## Ga2MgN8P2Zn3 (space group P1, triclinic)
r²SCAN results
hole effective mass mh* harmonically averaged over directions: 1.061 m0
polycrystalline shear modulus in the Voigt-Reuss-Hill approximation: 103.6 GPa
modulus of elasticity (Hill average): 263.2 GPa
excess enthalpy over a mechanical mixture of Pmn21 Mg2GaPN4 and Pmn21 Zn2GaPN4: -2.059 meV atom⁻¹
isotropic Poisson ratio (VRH): 0.270
isotropic aggregate VP: 7.971 km s⁻¹

## (100)-oriented CaCo2P2 surface (space group P4/nmm, tetragonal), 7.7 Å thick layer
LDA results
remark: doubtful: it includes the strain energy of another functional's geometry
γ_surf: 1.66 J m-2

## (100)-oriented Cu2YZn surface (space group Pnma, orthorhombic), 3.4 Å thick layer
r2SCAN+SOC results
vacuum work function: 3.72 eV

## (100)-oriented RhSi2Ti2 surface (space group P4/mbm, tetragonal), 9.1 Å thick layer
HSE06 results
vacuum work function: 4.16 eV

## CdMgTe4Zn2 (space group R3m, rhombohedral), Bi_Te defect (next to 1 Cd and 3 Zn), site fraction 1/16
r²SCAN results
remark: doubtful: the moment doesn't fit the electron count, so bands are partly filled on this k-mesh
total spin magnetic moment of the cell: 0.778 Bohr magnetons
maximum local spin moment: 0.193 Bohr magnetons

## (110)-oriented BaCa3Se4 surface (space group P4/mmm, tetragonal), 15.3 Å thick layer
r²SCAN results
calculated bandgap: 2.40 eV

## Pt6Zn2PbSb3 (space group Pm)
SevenNet-l3i5 (machine-learned potential) results
polycrystalline shear modulus in the Voigt-Reuss-Hill approximation: 25.28 GPa
modulus of elasticity (Hill average): 70.00 GPa
ω_max(Γ) of the simulation cell: 192.4 cm⁻¹
excess enthalpy over a mechanical mixture of Cmcm Pt3ZnSb2 and Cmcm Pt3ZnPb2: 4.879 meV atom⁻¹
isotropic Poisson ratio (VRH): 0.385
isotropic aggregate VP: 3.257 km s⁻¹

## Pt2S2SeTe (space group P2_1/m, monoclinic), Br_S defect (site 1 of 2), site fraction 1/8
SOGGA results
calculated E_gap (HOMO-LUMO): 0.000 eV

## B2RuTi2 (space group P4/mbm, tetragonal), neutral Va_Ti defect, 30-atom simulation cell
r²SCAN results
average displacement of first-nearest-neighbor atoms away from the defect site: -0.013 Å
largest displacement magnitude among host-lattice atoms: 0.043 Å

## Mg2NiO4 (space group Imma, orthorhombic), Pd_Ni defect, site fraction 1/8
r²SCAN results
unit-cell parameter a: 5.812 Å
b: 5.819 Å
lattice constant c: 8.385 Å
mean dopant-site bond length (CN = 6): 2.013 Å
relative change in mean atomic volume: 1.048 %

## (100)-oriented CoFeRh2 surface (space group I-4m2, tetragonal), 5.5 Å thick layer
PBEsol results
mean nearest-neighbor separation: 2.548 Å
distance between the top and bottom atomic planes of the slab: 3.599 Å
separation of the closest pair of atoms: 2.528 Å

## Au2Nb (space group P6/mmm, hexagonal)
MACE-MPA-0 (machine-learned potential) results
formation energy: -0.12 eV atom⁻¹

## Ni3Cu3Al2 (space group R3m), neutral Al-on-Cu antisite (next to 4 Al, 1 Cu and 3 Ni), 32-atom cell
LDA results
DOS within ~0.4 eV of EF: 0.500 states/eV per atom

## (110)-oriented BCaN3Sr2 surface (space group P4/mmm, tetragonal), 13.0 Å thick layer
HSE06 results
mean nearest-neighbor separation: 1.943 Å
distance between the top and bottom atomic planes of the slab: 10.65 Å
separation of the closest pair of atoms: 1.343 Å

## SSb6Se3Te5 (space group Cm, monoclinic), freestanding sheet, N = 2 layers
HISS results
calculated bandgap: 0.85 eV

## In3Ir (space group P4_2/mnm, tetragonal), Al_In defect (8-fold site), site fraction 1/24
r²SCAN results
unit-cell parameter a: 7.029 Å
lattice constant c: 7.194 Å
mean dopant-site bond length (CN = 8): 2.919 Å
relative change in mean atomic volume: -1.144 %